ωB97M-V//PBE0-D3(BJ) run on the gas-phase reaction Nb(NtBu)(OiPr)3 → Nb(NtBu)(OiPr)2 + OiPr (remark: not checked against measurements) finished: bond dissociation energy at 298 K (as an enthalpy) = 451.0 kJ mol⁻¹, G(products) − G(reactants) at 298 K and 1 bar = 384 kJ mol⁻¹, G(products) − G(reactants) at 500 K and 1 bar = 336 kJ mol⁻¹, G(products) − G(reactants) at 700 K and 1 bar = 290 kJ mol⁻¹
ωB97M-V//PBE0-D3(BJ) run on gas-phase reaction Ti(NMe2)4(OH2) → Ti(NMe2)4 + H2O (remark: not checked against measurements; a ligand is only loosely held) finished: bond dissociation energy at 298 K (as an enthalpy) = 20.0 kJ mol⁻¹, G(products) − G(reactants) at 298 K and 1 bar = -17 kJ mol⁻¹, G(products) − G(reactants) at 500 K and 1 bar = -43 kJ mol⁻¹, G(products) − G(reactants) at 700 K and 1 bar = -68 kJ mol⁻¹
ωB97M-V//PBE0-D3(BJ) run on the gas-phase reaction Ti(OH)3 → Ti(OH)2 + OH (remark: not checked against measurements) finished: bond dissociation energy at 298 K (as an enthalpy) = 490.8 kJ mol⁻¹, G(products) − G(reactants) at 298 K and 1 bar = 451 kJ mol⁻¹, G(products) − G(reactants) at 500 K and 1 bar = 424 kJ mol⁻¹, G(products) − G(reactants) at 700 K and 1 bar = 399 kJ mol⁻¹
PBE0-D3(BJ) run on gas-phase reaction AlH3(NEtMe2) → AlH2(NEtMe2) + H (remark: not checked against measurements) finished: bond dissociation energy at 298 K (as an enthalpy) = 347.9 kJ mol⁻¹, entropy of reaction at 298 K and 1 bar = 117 J/(mol K)
r2SCAN-D4//PBE0-D3(BJ) run on gas-phase reaction GaH2(iBu) → GaH2 + iBu (remark: not checked against measurements) finished: bond dissociation energy at 298 K (as an enthalpy) = 276.8 kJ mol⁻¹
r2SCAN-D4//PBE0-D3(BJ) run on gas-phase reaction CH4 → CH3 + H finished: bond dissociation energy at 298 K (as an enthalpy) = 419.3 kJ mol⁻¹
ωB97M-V//PBE0-D3(BJ) run on gas-phase reaction TaF4(NHtBu) → TaF4 + NHtBu (remark: not checked against measurements) finished: bond dissociation energy at 298 K (as an enthalpy) = 382.6 kJ mol⁻¹, G(products) − G(reactants) at 298 K and 1 bar = 325 kJ mol⁻¹, G(products) − G(reactants) at 500 K and 1 bar = 283 kJ mol⁻¹, G(products) − G(reactants) at 700 K and 1 bar = 242 kJ mol⁻¹
CCSD(T)//PBE0-D3(BJ) run on gas-phase reaction Si(iBu)F3 → SiF3 + iBu finished: bond dissociation energy at 298 K (as an enthalpy) = 412.2 kJ mol⁻¹
CCSD(T)//PBE0-D3(BJ) run on the gas-phase reaction GeCl4(NCMe) → GeCl4 + MeCN, NCMe: acetonitrile (remark: not checked against measurements; a ligand is only loosely held) finished: bond dissociation energy at 298 K (as an enthalpy) = 7.5 kJ mol⁻¹
ωB97M-V//PBE0-D3(BJ) run on gas-phase reaction AlH3(NCMe) → AlH3 + MeCN, NCMe: acetonitrile (remark: this method missed its lab check) finished: bond dissociation energy at 298 K (as an enthalpy) = 84.1 kJ mol⁻¹, G(products) − G(reactants) at 298 K and 1 bar = 47 kJ mol⁻¹, G(products) − G(reactants) at 500 K and 1 bar = 20 kJ mol⁻¹, G(products) − G(reactants) at 700 K and 1 bar = -6 kJ mol⁻¹
r2SCAN-D4//PBE0-D3(BJ) run on the gas-phase reaction BCl2(hmds) → BCl2 + hmds, hmds: bis(trimethylsilyl)amido (remark: not checked against measurements) finished: bond dissociation energy at 298 K (as an enthalpy) = 507.3 kJ mol⁻¹
ωB97M(2)//PBE0-D3(BJ) run on gas-phase reaction ZrCp2F2 → ZrCp2F + F (remark: not checked against measurements) finished: bond dissociation energy at 298 K (as an enthalpy) = 576.7 kJ mol⁻¹
CCSD(T)//PBE0-D3(BJ) run on gas-phase reaction RuO3 → RuO2 + O (remark: not checked against measurements) finished: bond dissociation energy at 298 K (as an enthalpy) = 438.6 kJ mol⁻¹
r2SCAN-D4//PBE0-D3(BJ) run on gas-phase reaction Ti(NMe2)3(OH) → Ti(NMe2)2(OH) + NMe2 (remark: not checked against measurements) finished: bond dissociation energy at 298 K (as an enthalpy) = 317.6 kJ mol⁻¹
ωB97M(2)//PBE0-D3(BJ) run on gas-phase reaction SiF4(NMe3) → SiF4 + NMe3 (remark: not checked against measurements) finished: bond dissociation energy at 298 K (as an enthalpy) = 51.2 kJ mol⁻¹
CCSD(T)//PBE0-D3(BJ) run on gas-phase reaction Ir(thd)(CO)2 → Ir(thd)(CO) + CO, thd: 2,2,6,6-tetramethyl-3,5-heptanedionato (remark: not checked against measurements) finished: bond dissociation energy at 298 K (as an enthalpy) = 284.4 kJ mol⁻¹
CCSD(T)//PBE0-D3(BJ) run on gas-phase reaction WOF4(CO) → WOF4 + CO finished: bond dissociation energy at 298 K (as an enthalpy) = 31.6 kJ mol⁻¹
ωB97M-V//PBE0-D3(BJ) run on gas-phase reaction MoCl(OH)4 → Mo(OH)4 + Cl finished: bond dissociation energy at 298 K (as an enthalpy) = 311.6 kJ mol⁻¹, G(products) − G(reactants) at 298 K and 1 bar = 266 kJ mol⁻¹, G(products) − G(reactants) at 500 K and 1 bar = 235 kJ mol⁻¹, G(products) − G(reactants) at 700 K and 1 bar = 205 kJ mol⁻¹
ωB97M(2)//PBE0-D3(BJ) run on gas-phase reaction SiMe3Br → SiMe2Br + Me finished: bond dissociation energy at 298 K (as an enthalpy) = 392.8 kJ mol⁻¹
ωB97M(2)//PBE0-D3(BJ) run on gas-phase reaction AsH2(NCO) → AsH2 + NCO (remark: not checked against measurements) finished: bond dissociation energy at 298 K (as an enthalpy) = 315.7 kJ mol⁻¹
CCSD(T)//PBE0-D3(BJ) run on gas-phase reaction TiF3Cl → TiF3 + Cl finished: bond dissociation energy at 298 K (as an enthalpy) = 387.9 kJ mol⁻¹
ωB97M(2)//PBE0-D3(BJ) run on the gas-phase reaction Se(OH)2 → Se(OH) + OH (remark: not checked against measurements) finished: bond dissociation energy at 298 K (as an enthalpy) = 292.0 kJ mol⁻¹
ωB97M-V//PBE0-D3(BJ) run on gas-phase reaction SeH(OH) → SeH + OH (remark: not checked against measurements) finished: bond dissociation energy at 298 K (as an enthalpy) = 253.9 kJ mol⁻¹, G(products) − G(reactants) at 298 K and 1 bar = 216 kJ mol⁻¹, G(products) − G(reactants) at 500 K and 1 bar = 191 kJ mol⁻¹, G(products) − G(reactants) at 700 K and 1 bar = 164 kJ mol⁻¹
ωB97M(2)//PBE0-D3(BJ) run on the gas-phase reaction Zn(allyl)Me → ZnMe + allyl (remark: not checked against measurements) finished: bond dissociation energy at 298 K (as an enthalpy) = 247.4 kJ mol⁻¹